Calculated properties

The dilute limit of Na doping in V2C [P-3m1] was studied in r2SCAN, where its enthalpy of solution of Na substituting for V equals 4.73 eV, its heat of solution of sodium on the vanadium sublattice at the solubility limit equals 4.73 eV, its ΔV per Na-for-V substitution equals 5.6 Å^3 and its binding energy between a vacancy and substitutional sodium on the vanadium site equals 1.20 eV.